{"compound": "amorphous In-Ga-Zn-O (In:Ga:Zn = 10:1:1)", "system": "In atom (bonded to 6 O at 2.10 to 2.33 Å), pristine structure from quench run 6", "method": "r2SCAN meta-GGA", "remark": "such values missed their lab check, which had only other elements; a learned potential made the glass", "C_Q(¹¹⁵In) [MHz]": -232, "electric field gradient asymmetry parameter": 0.55}
{"compound": "α-cristobalite SiO2(101) with a single-silanol density of 4.9 nm⁻²", "system": "gain peak (mostly the O-H stretch of weakly hydrogen-bonded OH bonded to Si; the higher in wavenumber of 2 such) in the infrared difference spectrum (after less before, reacting groups only, field normal to the surface, 20 cm-1 line width) of the step O-SiMe3* + [AlMe2(OiPr)]2 → O-Al2Me3(OiPr)2* + SiMe4 (earlier: SiMe3(NMe2) binds at O-H and loses NMe2 as HNMe2), cell area 1.6 nm²", "method": "r²SCAN+rVV10", "remark": "not checked against measurements; the product may have lower forms", "increase in I_IR per cell, reported as one line of the same peak amplitude [km/mol]": 73}
{"compound": "zinc-blende GaP", "space_group": "F-43m", "system": "vacancy of Ga next to interstitial H, charge -1, spin 1/2, about Cs symmetry, nucleus: P with 3 Ga at 2.32 to 2.34 Å, 3.67 Å from the atom with the most spin, mean of 2 alike", "method": "r²SCAN on HSE06 geometries", "local spin population from Voronoi analysis [electrons]": 0.058}
{"compound": "hydroxylated bixbyite In2O3(111), with 3.4 bridging OH per nm²", "system": "Ga atom (in C4H10Ga; bonded to 2 C, and to 2 O of the surface) of the adsorbed product of the step O-H* + GaEt3 → O-GaEt2* + C2H6, coverage 0.56 per nm²", "method": "HSE06 ΔSCF on r²SCAN+rVV10 geometries", "remark": "its lab check passed, but had no case like this; its calibration, in a metal, may not carry over; the product may have lower forms", "binding energy E_b of the gallium 2p3/2 level with respect to the vacuum level of the surface without adsorbates (calibrated to one measured line) [eV]": 1120.94}
{"compound": "Ga-Zn-O in the amorphous phase (Ga:Zn at. ratio 2:1)", "system": "O atom (bonded to 3 Ga at 1.83 to 1.95 Å), pristine structure from quench run 6", "method": "HSE06 on r²SCAN geometries", "remark": "such values missed their lab check; a learned potential made the glass", "electric quadrupole coupling constant C_Q of the O-17 nucleus [MHz]": 6.05}
{"compound": "bare ruthenium (0001) substrate", "system": "gain peak (mostly the C-H stretch of CH3 bonded to N; the 2nd highest in wavenumber of 4 such) in the infrared difference spectrum (after less before, reacting groups only, field normal to the surface, 20 cm-1 line width) of the step Ta(NMe2)5 → Ta(NMe2)4* + NMe2*, cell area 1.0 nm²", "method": "r²SCAN+rVV10", "remark": "such values missed their lab check in r2SCAN+rVV10; the product may have lower forms", "harmonic wavenumber [cm^-1]": 3020}
{"compound": "a shorted capacitor of wurtzite Al0.67Sc0.33N (0001) between Mo(110) electrodes", "system": "8 cation planes thick, ordered alloy with zigzag chains of the rarer cation, bcc Mo strained to fit the film, single domain, with Ga in place of all the outermost cations at its top interface, polarized away from the top interface, at the interface that the polarization points toward", "method": "r²SCAN+rVV10", "remark": "not checked against measurements; an interface reacted", "vertical distance between the outermost film cations and the electrode's surface plane [Å]": 2.58, "electrode rumpling (first atomic layer) [Å]": 0.43, "Q_Bader/A of the electrode's nearer half [e/nm²]": -3.31, "average atoms-in-molecules (AIM) charge q(N) of the film's outermost nitrogen [e]": -2.23, "maximum height of the film's N atoms above its outermost cation plane [Å]": -0.31}
{"compound": "bare (0001) face of beta-Si3N4", "system": "C atom (in CF2; bonded to 2 F, and to N of the surface) of reacted CF4 (split into CF2 (on N) and 2 × F (on Si)), coverage 0.67 × 10¹⁴ cm⁻²", "method": "HSE06 ΔSCF on r²SCAN+rVV10 geometries", "remark": "its lab check passed, but had no case like this; the surface is metastable, as it has a lower form; other products may be lower; less sure, as electrons probably drifted into a level that the hole pulls down", "binding energy E_b of the carbon 1s level with respect to the vacuum level of the surface without adsorbates (calibrated to one measured line) [eV]": 296.57}
{"compound": "Al(dmap)I adsorbed on Al/Cu-terminated θ-CuAl2(101)", "system": "dmap: 1-dimethylamino-2-propoxide", "method": "optB88-vdW//rev-vdW-DF2", "remark": "the same calculation in rev-vdW-DF2 missed its lab check", "ΔE_f relative to Al(s), CH4(g), H2O(g), NH3(g), HI(g) and H2(g) [eV]": -0.03}
{"compound": "amorphous In-Ga-Zn-O (In:Ga:Zn = 5:1:3)", "system": "In atom (with a share of the trapped electrons; neighbours O at 2.15, 2.18, 2.18 and 2.22 Å; nearest metal In at 2.90 Å; 1.77 Å from the defect) at an O vacancy holding one H (charge -1; as H on metal; the missing O was bonded to 4 In; nearest metals In at 1.7 Å, In at 1.8 Å, In at 2.2 Å, In at 2.4 Å and Zn at 3.2 Å)", "method": "r2SCAN meta-GGA", "remark": "such values missed their lab check, which had only other elements; a learned potential made the glass; it may ionize in a larger cell; metals trap two of the electrons, and in HSE06 such forms are almost never as stable as charge +1", "C_Q(¹¹⁵In) [MHz]": 117, "electric field gradient asymmetry parameter": 0.13}
{"compound": "bilayer of BiTeI (Te-Bi-I from the bottom) on BiTeI (I-Bi-Te from the bottom) midway between AcB CbA and AcB AcB stacking", "system": "stacking order: bottom → top, anions: uppercase", "method": "rev-vdW-DF2", "remark": "not checked against measurements; sensitive to the choice of valence shells", "energy relative to AcB CbA stacking [meV per unit cell]": 12.71, "vdW gap d_vdW (atomic plane to atomic plane) [Å]": 3.256}
{"compound": "tetragonal IrO2", "space_group": "P42/mnm, tetragonal", "system": "C interstitial migration, C on the O site with that atom kicked out in the ground state, along the fastest diffusion direction, [001], CH4 and H2 at 1 bar each, assuming a dilute solution and no compound formation", "method": "PBEsol + harmonic transition-state theory on rescaled r²SCAN geometries and vibrations", "remark": "not checked against measurements", "log10 P (permeability in atoms/m/s, T = 100 °C)": -64.1, "log10 P (permeability in atoms/m/s, T = 400 °C)": -23.4, "log10 P (permeability in atoms/m/s, T = 800 °C)": -4.3}